wurtzite AlN (space group P63mc), Ge on Al's site next to Li on Al's site, charge +1, spin 1, about C1 symmetry, nucleus: Al with 4 N at 1.86 to 1.90 Å, 4.61 Å from the atom with the most spin
functional: DD-PBE0 on HSE06 geometries
remark: the ground state is unsure
²⁷Al CQ: -4.00 MHz
spin density integrated over the atom's Voronoi cell: -0.002 electrons

theta-aluminium oxide, Hf_Al-Hf_Al pair, charge +1, spin 1/2, on the Al site with 6 O at a mean 1.93 Å and the Al site with 6 O at a mean 1.93 Å, about Cs symmetry, nucleus: Al with 4 O at 1.74 to 1.75 Å, 3.31 Å from the atom with the most spin
functional: DD-PBE0 on HSE06 geometries
²⁷Al CQ: 3.49 MHz
spin density integrated over the atom's Voronoi cell: 0.003 electrons

baddeleyite (zirconium oxide), Al_Zr-Al_Zr pair, charge -1, spin 1/2, about C1 symmetry, nucleus: Al with 4 O at 1.84 to 1.88 Å, part of the defect, 2.65 Å from the atom with the most spin
functional: r2SCAN on HSE06 geometries
remark: this charge is never the stable one
²⁷Al CQ: 9.76 MHz
spin density integrated over the atom's Voronoi cell: -0.006 electrons

β-gallia (space group C2/m, monoclinic), Mg_Ga-Al_Ga pair, charge +1, spin 1, on the Ga site with 6 O at a mean 2.00 Å and the Ga site with 6 O at a mean 2.00 Å, about C1 symmetry, nucleus: Al with 6 O at 1.88 to 2.00 Å, part of the defect, 4.9 Å from the atom with the most spin
functional: HSE06
²⁷Al CQ: 4.68 MHz
η: 0.16
spin density integrated over the atom's Voronoi cell: -0.007 electrons
atomic s spin population ρs (PAW sphere): -0.002 electrons
p-orbital spin population in the atom's PAW sphere: -0.004 electrons
d-projected spin magnetization within the atom's PAW sphere: -0.002 electrons